DFT results

HSE06+D3(BJ) predicts that W(V) in 1T-vanadium disulfide (1 out of 9) (remark: doubtful: it includes the strain energy of another functional's geometry) has an energy of substitution of 2.35 eV.

DFT (r2SCAN) gives a (100) slab of tetragonal Rh3Pt in I4/mmm, tetragonal (t_film = 5.7 Å) a surface energy σ of 2.46 J/m^2.

MACE-MPA-0 (machine-learned potential) gives neutral V(Cl) (next to 3 Cd) in a sheet of MgCd2Cl6 (27-atom simulation cell, with respect to the elemental phases) a defect formation energy of 2.79 eV.

hybrid DFT (HSE06) predicts that a (100) slab of tetragonal MgAg2TiSe4 in I-4, tetragonal (t_film = 14.8 Å) has a CBM depth below vacuum of 4.93 eV.